Computed values

Task: estimate the r2SCAN+rVV10 result for the 119Sn Mössbauer spectrum of SnGa4La5Sb10 (space group P1).
Answer: average Mössbauer isomer shift (IS) referenced to CaSnO3 or SnO2 2.22 mm/s